Calculated properties

Calculations on Sc6AsSe2S3 (space group C2/m) with r2SCAN meta-GGA yield a mean Bader atomic volume of scandium of 11.0 Å^3, a mean Bader atomic volume of arsenic of 29.1 Å^3, a mean Bader atomic volume of selenium of 28.7 Å^3 and a mean Bader atomic volume of sulfur of 25.2 Å^3.
With r2SCAN meta-GGA, we obtain for the lead magnesium fluoride PbMgF4 (space group Cmc21, no. 36) an electron effective mass me* along the c direction of 0.72 m_e, an a-axis electron effective mass of 0.87 m_e and an electron mass parallel to the b-axis of 0.90 m_e.